Calculated properties

monoclinic Ba₂Mg₂ScBi₄(0 0 1) surface (C2/m), slab thickness = 21.6 Å by LDA (remark: doubtful: it includes the strain energy of another functional's geometry) => surface energy σ 0.55 J m⁻²
tetragonal FePd₉Ag₂ (P4/mmm), point defect Ag(Pd)× (site 1 of 4), 24-atom simulation cell by PBEsol+DMFT => largest long-lived d-shell local moment in the paramagnetic state 2.855 Bohr magnetons, largest instantaneous d-shell moment m_inst 2.950 Bohr magnetons
tetragonal K₂MnI₅ (I4mm), point defect V(Mn)×, 32-atom simulation cell by r²SCAN => average outward movement of the atoms coordinating the defect site 0.133 Å, maximum displacement of a host atom from its unrelaxed position 1.312 Å
spinel Yb₂MnS₄, point defect Yb(Mn)×, 28-atom simulation cell by HSE (remark: 4f moments left out) => net μ_spin per cell 14.98 Bohr magnetons, maximum atom-resolved spin moment 4.360 Bohr magnetons
monoclinic ordered Sc₀.₁₂₅Ga₀.₆₂₅Al₀.₂₅N (Cm), point defect V(N)× (site 1 of 8), 32-atom simulation cell by GGA-PBEsol => net μ_spin per cell 0.938 Bohr magnetons, maximum atom-resolved spin moment 0.103 Bohr magnetons
tetragonal RbCaH₂F (P4/mmm), point defect Sb(Ca), on 1 of 6 sublattice sites by TM (remark: doubtful: it includes the strain energy of another functional's geometry) => energy of substitution 4.55 eV
Nb5V (C2/m), (010) surface, 13.6 Å film by optB88-vdW => workfunction 4.86 eV
tetragonal ordered Zr₀.₅Ti₀.₅PtSi (P4̄m2), point defect Zr(Ti)×, 48-atom simulation cell by DSH => calculated max. energy gap near EF 1.558 eV, calculated E_gap (HOMO-LUMO) 1.558 eV
monoclinic Ti₆O (C2/m), point defect B(O), on 1 of 4 sublattice sites by r²SCAN => mean density of states in a window of roughly ±0.4 eV centred on EF 0.817 states/eV per atom
rhombohedral Sr₃SbO₆ (R3̄) by r²SCAN+SOC => mean density of states in a window of roughly ±0.4 eV centred on EF 0.840 states/eV per atom
rhombohedral ordered In₀.₂₅Ga₀.₇₅P₀.₂₅As₀.₇₅ (R3m), point defect As(P)×, 32-atom simulation cell by HSE => calculated max. energy gap near EF 0.894 eV, calculated E_gap (HOMO-LUMO) 0.894 eV
cubic HfPdZn₂ (F4̄3m), point defect V(Zn)× (next to 4 Pd and 4 Zn), 32-atom supercell, referenced to the pure elements by r²SCAN => defect formation enthalpy ΔHf 2.24 eV
monoclinic Ta₂Nb₅ (C2/m), point defect Sn(Nb) (next to 9 Nb and 5 Ta), on 1 of 20 sublattice sites by HSE => mean density of states in a window of roughly ±0.4 eV centred on EF 0.945 states/eV per atom
tetragonal Au₄Cu₄Ge(0 0 1) surface (I4/mmm), slab thickness = 3.8 Å by HISS (remark: doubtful: it includes the strain energy of another functional's geometry) => surface energy σ 1.14 J m⁻²
hexagonal CoNb₃S₆ (P6₃22), point defect Sn(Nb) (site 1 of 2), on 1 of 12 sublattice sites by BEEF-vdW (remark: doubtful: a missing or small moment may come from starting with too little spin, or none) => mean density of states in a window of roughly ±0.4 eV centred on EF 0.554 states/eV per atom
monoclinic ordered Ta₀.₁₂₅Nb₀.₈₇₅As₀.₃₇₅P₀.₆₂₅ (C2), point defect Nb(As)× (next to 6 Nb), 32-atom supercell, referenced to the pure elements by r²SCAN+D3(BJ)-ATM => defect formation enthalpy ΔHf 4.54 eV